Computed values

compound & space group & functional & remark & energy of formation [eV per atom] \\
\hline
hexagonal Ni$_3$NbGe$_2$ & P6$_3$/mmc, hexagonal & AM05 & - & -0.42 \\
NbW3S5Te3 & P3m1 & r²SCAN & doubtful: it includes the strain energy of another functional's geometry & -0.59 \\